GGA-PBEsol predicts that MgCd3ZnS3Se2 [P1] (P1 order with 45% unlike pairs) (remark: doubtful: it relaxed to a cell whose proportions differ from the given one's by over 8%) has an energy of formation of -0.77 eV per atom.
vdW-DF gives lead hafnium sulfide (Pb3Hf2S7) [I4/mmm, #139] (remark: doubtful: it includes the strain energy of another functional's geometry) an energy of formation of -1.17 eV per atom.
MS2 predicts that HfAlGe [Cmcm] (remark: doubtful: it includes the strain energy of another functional's geometry) has an energy of formation of -0.50 eV per atom.
GGA-PBEsol predicts that copper cadmium scandium telluride (CuCd2ScTe4) [Ama2, #40] has an energy of formation of -0.46 eV per atom.
HSE predicts that PbMg2Se2Te [Cmc2_1, #36] has an energy of formation of -1.00 eV per atom.
GGA-PBEsol gives calcium magnesium cadmium selenide (CaMg2CdSe4) [Fmmm, #69] (remark: doubtful: it relaxed to a cell whose proportions differ from the given one's by over 8%) an energy of formation of -1.22 eV per atom.
SevenNet-l3i5 (machine-learned potential) predicts that zirconium titanium nickel silicide (ZrTiNi2Si2) [P-4m2, #115] has an energy of formation of -0.77 eV per atom.
GGA-PBEsol predicts that iron cobalt fluoride (FeCoF6) [R-3, #148] has an energy of formation of -1.94 eV per atom.
HSE predicts that Al2SnGeP4 [Amm2, #38] (ordering with Amm2 symmetry, 100% of pairs unlike) (remark: doubtful: it includes the strain energy of another functional's geometry) has an energy of formation of -0.19 eV per atom.
DFT-LDA predicts that MgHfZn [P4/nmm] (remark: doubtful: it includes the strain energy of another functional's geometry) has an energy of formation of -0.09 eV per atom.
r²SCAN gives cesium indium fluoride (Cs3InF6) [Fm-3m, #225] an energy of formation of -2.97 eV per atom.
GGA-PBEsol gives SrCaTi2O6 [P4/mmm] an energy of formation of -3.25 eV per atom.
DFT-LDA predicts that ordered Hf0.25Zr0.75Si2 [P-1, #2] (remark: doubtful: it includes the strain energy of another functional's geometry) has an energy of formation of -0.74 eV per atom.
r²SCAN gives WLiNa2O3Br3 [R3, #146] an energy of formation of -1.89 eV per atom.
HSE06+D3(BJ) gives Ge3SSe3Te2 [P3m1, #156] (remark: doubtful: it includes the strain energy of another functional's geometry) an energy of formation of -0.09 eV per atom.
GGA-PBEsol predicts that SrLuF5 [Immm] has an energy of formation of -3.90 eV per atom.